DFT results

Formula, Symmetry, Case, Theory, Remark, Result
(100)-oriented C4 Ti1 V5 surface, C2/m, -, PBEsol, -, surface energy per unit area 2.54 J/m²
Al4 Ba3 Zn1, P6₃mc, -, r2SCAN, -, density 4.15 g cm⁻³; E_compound − E_competing phases 2 meV/atom; crystal binding energy relative to isolated atoms 3.04 eV per atom; N(EF) 0.50 per eV per atom
Al1 C1 Nb3, Cmcm, -, PBEsol, -, density 7.14 g cm⁻³; E_compound − E_competing phases -1 meV/atom; N(EF) 0.42 per eV per atom
La4 O12 Ti3, R3̄, "ion: Cu, by: interstitial, directions: 1", "a search for hops corrected in HSE06 (with a learned potential, which alone relaxed some or all structures)", -, HSE06 migration barrier of interstitial Cu along the lowest-energy path 1.818 eV
Al1 Lu3 O6, R3̄, -, HSE06, -, E_form -3.53 eV per atom
Al6 Mo1 O16 Sr4, I4̄m2, -, r2SCAN, -, calculated band-gap energy 3.93 eV
(112̄0)-oriented gamma2-Mn₅Al₈ surface, -, -, r2SCAN, -, surface energy per unit area 1.36 J/m²
Al2 Au2 La1, P4/nmm, -, r2SCAN, -, bulk modulus 103 GPa
RbGe3NbO9, P-6c2, -, HSE06, -, magnetic moment 0.00 μB per atom
N1 Nb3 Ti3, Fd3̄m, -, r2SCAN, -, V/N 15.5 Å3/atom
(101̄)-oriented Au2 Ga2 S3 Te1 surface, C2, -, r2SCAN, perhaps lowered by a distortion, surface energy per unit area 0.18 J/m²
Ca1 Ho1 O6 V2, Pc, -, r2SCAN+U, 4f moments left out, maximum on-site magnetic moment 1.41 Bohr magnetons; μ_0M_s 0.32 T; ferromagnetic stabilization energy relative to the lowest competing magnetic order 2 meV per magnetic atom